DFT results

Q: What does r²SCAN+rVV10 give for SiMe3(NMe2) adsorbed on fluorinated monoclinic HfO2(-111), with 18.3 F per nm² (molecular adsorbate, areal density 0.76 nm⁻²) (remark: the surface is metastable, as it has a lower form; a bond of the surface opens)?
A: The shortest bond from adsorbate N to surface Hf is 2.28 Å, the largest change in Si-N bond length on adsorption is 0.113 Å, the largest change in C-N bond length on adsorption is 0.048 Å and the largest change in Si-C bond length on adsorption is -0.021 Å.